Simulation summary

Ni6In2C (Fm-3m) was studied in HSEsol, where its theoretical E_gap equals 0.00 eV.
Within BEEF-vdW, Ca3Ag (P-6m2) (remark: doubtful) is found to have a mean Fermi velocity ⟨vF⟩ of 3.481 10⁵ m/s.
Within HSE06, Cd₄SSeTe₂ (P3m1) is found to have a theoretical lowest direct band-gap energy E_dir of 0.987 eV.
Within HSE06+BSE, MgZnO2 (Pmmn) (at 8 GPa) is found to have a real part of the complex refractive index at 589 nm with excitonic effects of 1.931.
Cs₃ClBr₂ (Immm) was studied in r2SCAN, where its V/N equals 46.9 Å³/atom.
Within WC, SrPtGe₃ (I4mm) ([001] axis strained uniaxially by +3.6%) is found to have a density of states N(E) averaged over approximately EF ± 0.2 eV of 0.317 states/eV per atom, a total energy per atom referenced to zero strain of 6.744 meV/atom and an applied uniaxial stress (σ > 0 for tension) of 3.062 GPa.
Li4CuNBrCl (Imm2) was studied in PET-OMat-S+D3(BJ) (machine-learned potential), where its V/N equals 15.5 Å³/atom.
TiSiC₂ (P4̄m2) was studied in PBEsol, where its E_f equals -0.04 eV/atom.
Within PBEsol, Pb2GeSiO8 (C2/m) (on the lattice of Sn2GeSiO8) (remark: doubtful: a control may not isolate what it is meant to, or may not be quite as described) is found to have a min. optical phonon freq. at Γ (imag. as negative) of 65.06 1/cm and a direction-averaged optical dielectric constant of 5.662.
Within HSE06, Ba2TcH7 (Cm) (remark: without LO-TO splitting) is found to have a highest optical phonon frequency at Γ of 1964 1/cm.
CuTeF₆ (Fm3̄m) was studied in LDA, where its E_f equals -1.93 eV/atom.
WZrS₂Se₂ (P3m1) (ε_biax = +1.6% in the (0001) plane) was studied in HSE12s, where its theoretical E_gap equals 0.00 eV.
CsK₂TlCl₄ (P2/m) was studied in OFR2, where its E_f equals -1.81 eV/atom.
Heusler ScPd2In (Fm-3m) was studied in PET-OMAD-S (machine-learned potential), where its min. optical phonon freq. at Γ (imag. as negative) equals 94.10 1/cm.
Within AFQMC, Sr₂AuSb (Fm3̄m) is found to have a cohesive energy of 3.401 eV/atom.
Within r2SCAN, MgZnSeTe (Cc) is found to have a mean nearest-neighbour (NN) distance of zinc for a coordination number of 4 of 2.563 angstrom and a mean nearest-neighbour (NN) distance of magnesium for a coordination number of 4 of 2.683 angstrom.
Na₂AgAs (Cmcm) was studied in GW (G0W0 from r²SCAN), where its theoretical lowest direct band-gap energy E_dir equals 1.087 eV.
Al3As2Sb (P3m1) was studied in rMGGAC (remark: doubtful), where its electron effective mass equals 0.36 mₑ.
Within PET-MAD-S 1.6+D3(BJ) (machine-learned potential), CsK₂InCl₆ (R3) is found to have an elastic stiffness constant C44 of 5.40 GPa, a polycrystalline Poisson's ratio ν (Hill average) of 0.403, a longitudinal sound speed in the polycrystalline material of 2.870 km/s, a vt (polycrystal) of 1.157 km/s and an elastic Debye temperature θD of 121.1 K.
Within MS2, HfPtCu2 (P4/mmm) (remark: doubtful: it includes the strain energy of another functional's geometry) is found to have an E_f of -0.31 eV/atom.
BeZnHgTe₃ (Cc) was studied in SevenNet-l3i5 (machine-learned potential), where its min. optical phonon freq. at Γ (imag. as negative) equals 29.14 1/cm.
Within HSE06, PdTl2Br6 (Fm-3m) is found to have a polycrystalline Poisson's ratio ν (Hill average) of 0.305, a longitudinal sound speed in the polycrystalline material of 1.948 km/s, a vt (polycrystal) of 1.031 km/s and an elastic Debye temperature θD of 108.5 K.
CdSe (R3m) (on the lattice of CdS) was studied in r2SCAN, where its direction-averaged optical dielectric constant equals 6.316 and its long-wavelength refractive index n∞ averaged over polarisation directions equals 2.513. Experiment gives unstrained CdSe (P63mc) a refractive index of 2.6. Experiment gives unstrained CdSe (phase not stated) an electronic permittivity of 6.2 (optical frequency).
Sc₄PAs₃ (Cmmm) ([010] axis strained uniaxially by +1.5%) was studied in PET-OMat-S (machine-learned potential), where its V/N equals 20.4 Å³/atom.